Simulation summary

r2SCAN gives SrLaCrO4 in I4mm a theoretical band gap of 2.03 eV.